compound & symmetry & system & functional & remark & result \\
\hline
MgTaRu2 & Fm-3m & Hf substituting for Ta, 12.5% Hf & r2SCAN & - & density of states within about 0.4 eV of the Fermi level 0.722 states/eV per atom \\
Sc$_2$CoAl$_4$Ge$_2$ & #139 & In$_\text{Ge}$, 1 in every 8 substituted & r2SCAN & - & density of states within about 0.4 eV of the Fermi level 0.288 states/eV per atom \\
Mg9In2Al & P4/mmm & neutral Al-on-In antisite, 48-atom cell & PBEsol & - & density of states within about 0.4 eV of the Fermi level 0.407 states/eV per atom \\
Ti2MnRh2CoAl2 & P-4m2 & - & PBEsol & doubtful: the average over energy may be far from the value at the Fermi level itself, and can even change the other way & density of states within about 0.4 eV of the Fermi level 0.546 states/eV per atom \\
CaCo$_2$SiGe & #107 & Zn$_\text{Si}$, 1 in every 5 substituted & LDA & - & density of states within about 0.4 eV of the Fermi level 0.566 states/eV per atom \\
Mn$_2$Fe$_2$Co$_3$Ni$_9$ & #25 & - & HSE12 & - & density of states within about 0.4 eV of the Fermi level 0.201 states/eV per atom; spin polarisation near the Fermi level -1.55 %; largest spin moment on one atom 4.103 μB \\
MgZr$_6$Sn & #187 & Sn$_\text{i}^{0}$, 24-atom simulation cell & PBEsol & - & density of states within about 0.4 eV of the Fermi level 1.015 states/eV per atom \\
AlB2-type HfB$_2$ & #191 & Ni$_\text{Hf}$, 1 in every 8 substituted & HISS & - & density of states within about 0.4 eV of the Fermi level 0.131 states/eV per atom \\
PtNi7Ge8 & Cm & Co substituting for Ni (site 4 of 5), 1 in 14 & HISS & - & density of states within about 0.4 eV of the Fermi level 0.200 states/eV per atom \\
Ru2Co & P-3m1 & Pd substituting for Ru, 1 in 18 & r2SCAN & - & density of states within about 0.4 eV of the Fermi level 1.122 states/eV per atom; spin polarisation near the Fermi level -16.13 %; largest spin moment on one atom 2.003 μB \\
Ca$_2$CoSn$_8$ & #123 & - & HISS & - & density of states within about 0.4 eV of the Fermi level 0.331 states/eV per atom \\
Ta$_3$CN$_2$ & #187 & - & r2SCAN+SOC & - & density of states within about 0.4 eV of the Fermi level 0.364 states/eV per atom \\
HfRuCoAl & #44 & - & vdW-DF3-opt1 & - & density of states within about 0.4 eV of the Fermi level 0.234 states/eV per atom \\
ScTi$_2$Ir$_9$ & #123 & v$_\text{Ir}^{0}$ (site 1 of 4), 48-atom simulation cell & PBEsol & - & density of states within about 0.4 eV of the Fermi level 0.848 states/eV per atom \\
Ca$_4$MgIn$_3$ & #166 & Si$_\text{In}$ (14-fold site), 1 in every 12 substituted & HSEsol & - & density of states within about 0.4 eV of the Fermi level 0.358 states/eV per atom \\
Ca$_2$MgZn$_3$ & #166 & Cd$_\text{Zn}$, 1 in every 12 substituted & MGGAC & - & density of states within about 0.4 eV of the Fermi level 0.536 states/eV per atom \\